Q: What does r2SCAN give for CaLaPtZn (space group Amm2)?
A: The L* value is 77, the a* coordinate in CIELAB color space is 10, the CIELAB yellow-blue coordinate b* is 8 and the C*_ab is 13.

Q: What does r2SCAN give for CoPd5Cu6 (space group Immm)?
A: The formation energy per atom is -0.07 eV atom⁻¹.